Crystal	Symmetry	System	Method	Remark	Result
cubic Lu2O3	-	interstitial Be	DFT (r2SCAN)	with the framework broken	binding energy of a single interstitial Be atom -2.90 eV
ErNi4In	F-43m, #216	interstitial Be	DFT (r2SCAN)	4f moments left out	binding energy of a single interstitial Be atom -2.00 eV; volume change on inserting one Be atom 13.5 Å³; change in the cell's net magnetic moment due to a single beryllium interstitial 0.00 μB
FeAl3Si2	Pbcn	interstitial Be	DFT (r2SCAN)	-	binding energy of a single interstitial Be atom -0.93 eV; volume change on inserting one Be atom 9.2 Å³; change in the cell's net magnetic moment due to a single beryllium interstitial 0.00 μB
LTO La2NiO4	-	interstitial Be	r2SCAN+U	with the framework broken	binding energy of a single interstitial Be atom -0.32 eV
Ti4Ge3Si	P21/m	interstitial Be	DFT (r2SCAN)	-	binding energy of a single interstitial Be atom -1.81 eV; volume change on inserting one Be atom 8.5 Å³; change in the cell's net magnetic moment due to a single beryllium interstitial 0.00 μB
Ni31Si12	P321, #150	interstitial Be	DFT (r2SCAN)	with one Ni atom pushed out of its site, with the framework broken	binding energy of a single interstitial Be atom 0.19 eV
Sr6Cu3N5	P4_2mc, #105	interstitial Be	DFT (r2SCAN)	with one N atom pushed out of its site, with the framework broken	binding energy of a single interstitial Be atom -0.42 eV
Y3InN	Pm-3m	interstitial Be	DFT (r2SCAN)	-	binding energy of a single interstitial Be atom -2.53 eV; volume change on inserting one Be atom 12.1 Å³; change in the cell's net magnetic moment due to a single beryllium interstitial 1.23 μB
Mn4Si7	P-4c2	interstitial Be	DFT (r2SCAN)	may include the filling of a band	binding energy of a single interstitial Be atom -1.86 eV
Pd7Au5	C2/m, #12	interstitial Be	DFT (r2SCAN)	-	binding energy of a single interstitial Be atom 0.64 eV; volume change on inserting one Be atom 10.6 Å³; change in the cell's net magnetic moment due to a single beryllium interstitial 0.00 μB
wurtzite InP	-	interstitial Be	r2SCAN+rVV10	may include the filling of a band	binding energy of a single interstitial Be atom -2.94 eV
Mg3Si2	P4/mbm, #127	interstitial Be	DFT (r2SCAN)	-	binding energy of a single interstitial Be atom -1.66 eV; volume change on inserting one Be atom 15.8 Å³; change in the cell's net magnetic moment due to a single beryllium interstitial 0.00 μB
Co5Ga	C2/m, #12	interstitial Be	DFT (r2SCAN)	-	binding energy of a single interstitial Be atom -2.15 eV; volume change on inserting one Be atom 7.4 Å³; change in the cell's net magnetic moment due to a single beryllium interstitial -1.53 μB
Nb8Ni2PdSb4	I-42m, #121	interstitial Be	DFT (r2SCAN)	-	binding energy of a single interstitial Be atom -0.54 eV; volume change on inserting one Be atom 3.6 Å³; change in the cell's net magnetic moment due to a single beryllium interstitial 0.00 μB
Hf12ZrN7	R-3, #148	interstitial Be	DFT (r2SCAN)	-	binding energy of a single interstitial Be atom -0.60 eV; volume change on inserting one Be atom 9.3 Å³; change in the cell's net magnetic moment due to a single beryllium interstitial 0.00 μB
Hf5N2	C2/c	interstitial Be	DFT (r2SCAN)	-	binding energy of a single interstitial Be atom -1.26 eV; volume change on inserting one Be atom 9.2 Å³; change in the cell's net magnetic moment due to a single beryllium interstitial 0.00 μB